Computed values

According to the study of doping limits (r²SCAN, against HSE06's band edges), ordered Mg$_{0.75}$Zn$_{0.25}$Te (space group P-43m) has a CBM energy minus n-type Fermi-level pinning energy of 0.196 eV.